Computed values

crystal, space group, theory, result
ScW2Fe9, R-3m, r2SCAN, modulus of the Sc atomic spin moment with SO coupling 0.41 μB; modulus of the W atomic spin moment with SO coupling 0.25 μB; net spin moment with SOC 20.13 μB per formula unit
Er2Ni3B6, Cmmm, r2SCAN, shear modulus 150 GPa; tensile modulus 362 GPa; negative ratio of transverse to axial strain 0.20; density ρ 8.47 g/cm³; bulk modulus of elasticity 202 GPa; universal anisotropy factor AU 0.06
Au₃InGaSn, P2₁/m, r2SCAN, unscreened plasma frequency 6.34 eV; RMS Fermi velocity 10.1 ×10⁵ m/s; ρ·λ 13.1 ×10⁻¹⁶ Ω m²; smallest intraband plasma frequency 5.98 eV; ħω_p (max) 6.63 eV; best-axis ρλ 12.0 ×10⁻¹⁶ Ω m²
Pd₃Cu₃In₂, Pmmm, r2SCAN, shear modulus 51.1 GPa; tensile modulus 137 GPa; negative ratio of transverse to axial strain 0.34; density ρ 10.3 g/cm³; bulk modulus of elasticity 146 GPa; universal anisotropy factor AU 0.79